Computed values

Calculations on an N atom (bonded to H and 2 C, and to Si of the surface) of intact adsorbed HNMe2 on bare β-Si3N4 (10-10) surface (adsorption density 0.76 nm⁻²) with r²SCAN+rVV10 (remark: a bond of the surface opens) yield a r(N-H) of 1.02 Å, a smallest bonded N–C distance of 1.49 Å, a d_max(N–C) of 1.50 Å, a N–Si bond length to the surface of 1.88 Å and a height z (z = 0 at the top heavy atom of the adsorbate-free surface) of 2.1 Å.